[DD-r2SCAN] m-HfO₂, Ir_{Hf}, net spin 0 μB at charge +1 and 1 μB at charge 0 (remark: the spin is unsure; a lower electronic state was found; such values missed their lab check): vertical emission energy if radiative (electron capture at charge +1) = 3.15 eV, vertical photoionization energy (electron release from charge 0) = 6.12 eV